First-principles data

At the HSE06 level, Ca2 Cl8 Hg1 Pb1 (space group P2/m, No. 10) shows a computed energy gap of 3.73 eV.

At the r2SCAN level, the 193Ir Mössbauer spectrum of Ga2 Ir3 V1 (space group P4/mmm, No. 123) shows a site-averaged isomer shift δ_IS (rel. to Ir metal) of -0.15 mm/s.